Computed values

MgO, interstitial iron atom, defect charge +3, spin moment 5 μB, phonon-electron scattering not included | HSE06 (partly with r2SCAN force constants) + T-matrix and Boltzmann transport (remark: the same calculation in r2SCAN missed its lab check on dopants that give free carriers; the defect's scattering is probably a little low; leaves out scattering by the defect's spin or reorientation) | κ_lat(300 K) at a defect concentration of 1×10¹⁷ cm⁻³: 54.8 W/(m K) | κL at 300 K with 1 × 10¹⁸ defects/cm³: 54.0 W/(m K) | κL at 300 K with 1 × 10¹⁹ defects/cm³: 48.4 W/(m K) | lattice thermal conductivity at 300 K for a defect concentration of 1 × 10²⁰ cm⁻³: 29.5 W/(m K) | κL at 300 K with 1 × 10²¹ defects/cm³: 11.3 W/(m K)
Ta(CH3)3Cl2* → Ta(CH3)2Cl2* + CH3* on Ta-precovered, Al-terminated Al3Ta(110) (17.9 Ta/nm²), 1.4 nm² surface supercell | RPBE//rev-vdW-DF2 (remark: DFT didn't follow the whole path; further bonds break past the saddle) | transition-state energy relative to the gas-phase reactant: -3.17 eV